First-principles data

When PtNi<sub>5</sub>Al<sub>2</sub> intermetallic in R-3m, rhombohedral is calculated with SCAN (remark: doubtful), the electronic DOS in a window of about ±0.2 eV centered on the Fermi energy is 0.728 states/eV per atom. We ran GGA-PBE on ordered Hf<sub>0.25</sub>Ti<sub>0.75</sub> in Pmmm, orthorhombic and found that its ΔH<sub>f</sub> is 0.08 eV per atom.